Simulation summary

| formula | case | method | remark | deformation energy of the sheet [eV] |
|---|---|---|---|---|
| one Sc atom on free-standing pristine monolayer GaS | at the transition state for passing through | r2SCAN+rVV10 | the highest hop lies on one face, not in the crossing | 1.09 |
| isolated Sn atom on free-standing monolayer 1H-MoS2 containing a tilt grain boundary of misorientation angle 21.8° made of 5- and 7-membered rings with S-S homoelemental bonds | at the transition state for passing through | r2SCAN+rVV10 | the top is a crossing of two electronic states | 2.93 |